Calculated properties

4H-carborundum, Co$_\text{i}$ migration, q=0, unpaired electrons: 1
functional: r2SCAN
remark: this method missed its lab check
migration barrier in the (0 0 1) plane: 1.86 eV

bixbyite indium sesquioxide, Ru$_\text{i}$ migration, q=+2
functional: HSE06
remark: At the highest saddle the closed shell isn't the lowest electronic state; If the spin changes on the way, to 2 unpaired electrons, the barrier in r2SCAN could be as low as 2.16 eV
migration energy (E$_m$) for three-dimensional transport: 2.89 eV